{"formula": "Hf2InN", "sg": "#166", "case": "arsenic substitutional on nitrogen, substituted fraction x = 1/7", "xc": "r2SCAN", "remark": "doubtful", "substitution energy [eV]": 3.51}
{"formula": "Hg3MgSe2Te2", "sg": "#25", "case": "gallium substitutional on mercury (next to 2 Se and 2 Te), substituted fraction x = 1/12", "xc": "MACE-MPA-0 (machine-learned potential)", "substitution energy [eV]": -0.32}
{"formula": "O6OsRa2Y", "sg": "#225", "case": "barium substitutional on radium, substituted fraction x = 1/8", "xc": "PBEsol", "remark": "not the ground state", "substitution energy [eV]": -0.33}
{"formula": "AgCNO", "sg": "#11", "case": "selenium substitutional on silver, substituted fraction x = 1/8", "xc": "LDA", "remark": "doubtful: it includes the strain energy of another functional's geometry", "substitution energy [eV]": 1.31}
{"formula": "Al2AsP", "sg": "#146", "case": "zinc substitutional on aluminum (site 3 of 4), substituted fraction x = 1/16", "xc": "PBEsol", "substitution energy [eV]": 0.90}
{"formula": "Sr4Zn", "sg": "#221", "case": "gallium substitutional on zinc, substituted fraction x = 1/8", "xc": "PET-MAD-S 1.6 (machine-learned potential)", "substitution energy [eV]": -0.44}
{"formula": "AlTe2Zr6", "sg": "#157", "case": "bromine substitutional on tellurium, substituted fraction x = 1/6", "xc": "r2SCAN-L", "remark": "doubtful: it includes the strain energy of another functional's geometry", "substitution energy [eV]": 1.68}
{"formula": "Sb2Se2Te", "sg": "#160", "case": "sulfur substitutional on tellurium, substituted fraction x = 1/7", "xc": "rVV10", "substitution energy [eV]": -0.25}
{"formula": "NbS", "sg": "#156", "case": "lutetium substitutional on niobium, substituted fraction x = 1/18", "xc": "PET-OMat-S (machine-learned potential)", "substitution energy [eV]": -1.54}
{"formula": "TeI4", "sg": "P-1", "case": "Sb substituting for Te, 1 in 6", "xc": "HSE06+D3(BJ)", "remark": "doubtful: it includes the strain energy of another functional's geometry", "substitution energy [eV]": -0.10}
{"formula": "Cu2MgS3SeSi", "sg": "#8", "case": "arsenic substitutional on sulfur (site 2 of 2), substituted fraction x = 1/12", "xc": "PET-OMat-S (machine-learned potential)", "substitution energy [eV]": 1.72}
{"formula": "CrGa2Pt9", "sg": "#123", "case": "germanium substitutional on gallium, substituted fraction x = 1/8", "xc": "r2SCAN", "substitution energy [eV]": 0.81}